Calculated properties

crystal  symmetry  method  compression modulus [GPa]
trigonal Li<sub>2</sub>TiF<sub>6</sub>  P-31m  r²SCAN  68
BaHo2O4  Pnma  r²SCAN  131
ScInO2  R-3m  r2SCAN+rVV10  135
monoclinic IrSi<sub>2</sub>As<sub>3</sub>  P2<sub>1</sub>/m  r²SCAN  114
rhombohedral RbKO  R-3m  r2SCAN+rVV10  31
rhombohedral BeAl<sub>3</sub>ThO<sub>3</sub>(BO<sub>3</sub>)<sub>3</sub>  R32  r²SCAN  198
orthorhombic Sc<sub>3</sub>B<sub>2</sub>N<sub>3</sub>  Cmmm  r²SCAN  211
hexagonal CaCuAs  P6<sub>3</sub>/mmc  r²SCAN  71